Calculated properties

Si [Fd-3m], interstitial Na at the 90° Shockley partial, Burgers vector 1/6⟨112⟩, line along ⟨110⟩, glide plane (111), core structure: glide set, with the single-period reconstruction, one defect per 15.4 Å of line by HSE06 on r2SCAN geometries (remark: the same calculation in r2SCAN missed its lab check; the clean core has a lower form, which was corrected for) => E_b to the dislocation (E_b > 0 attractive), E_F − E_VBM = 0.1 eV 1.31 eV, E_b to the dislocation (E_b > 0 attractive), E_F − E_VBM = 0.98 eV 1.31 eV
GaAs [F-43m], Cr on Ga's site at the perfect screw dislocation, Burgers vector 1/2⟨110⟩, line along ⟨110⟩, core structure: glide set, reconstructed with a double period, one defect per 16.0 Å of line by r²SCAN (remark: this method missed its lab check in Si) => segregation energy to the dislocation for charge state -1, sign chosen so that positive means attraction 1.08 eV, segregation energy to the dislocation for charge state 0, sign chosen so that positive means attraction 0.81 eV
SiC [F-43m], W on Si's site at the C core of the 90° Shockley partial, Burgers vector 1/6⟨112⟩, line along ⟨110⟩, glide plane (111), core structure: glide set, with the double-period reconstruction, one defect per 12.3 Å of line by HSE06 on r2SCAN geometries (remark: the same calculation in r2SCAN missed its lab check in Si) => E_b to the dislocation (E_b > 0 attractive), E_F − E_VBM = 0.55 eV 0.79 eV, E_b to the dislocation (E_b > 0 attractive), E_F − E_VBM = 2.23 eV 2.16 eV
Ge [Fd-3m], N on an interstitial site at the 90° Lomer dislocation, Burgers vector 1/2⟨110⟩, line along ⟨110⟩, glide plane (001), core structure: 5/7 ring, one defect per 16.1 Å of line by r²SCAN (remark: this method missed its lab check in Si; may be much too strong, as the cell's other dislocations add to the shear; the crystal between the cell's cores is strongly sheared) => segregation energy to the dislocation for charge state -1, sign chosen so that positive means attraction 1.77 eV